Computed values

With PBEsol on HSE06 geometries, we obtain for the Y<sub>La</sub>–Y<sub>La</sub> pair in hexagonal lanthanum oxide (charge -1, spin 1/2, about C1 symmetry, nucleus: La with 7 O at 2.31 to 2.74 Å, 3.97 Å from the atom with the most spin) (remark: the defect's images may have set the spin's place; the isotropic part lacks core polarization) an isotropic ¹³⁹La hyperfine coupling a of 14.1 MHz and an axial ¹³⁹La hyperfine coupling b (A∥ = a + 2b) of 0.36 MHz. Calculations on the La<sub>Hf</sub>–v<sub>O</sub> pair in HZO (space group Pc) (polar orthorhombic phase, Hf and Zr in alternate (001) planes, charge +2, spin 1/2, on the O site with 2 Hf and 1 Zr at a mean 2.11 Å, about C1 symmetry, nucleus: La with 8 O at 2.28 to 3.24 Å, part of the defect, 4.7 Å from the atom with the most spin) with PBEsol on HSE06 geometries (remark: the defect's images may have set the spin's place; the isotropic part lacks core polarization) yield an isotropic ¹³⁹La hyperfine coupling a of 25.4 MHz and an axial ¹³⁹La hyperfine coupling b (A∥ = a + 2b) of 22.7 MHz.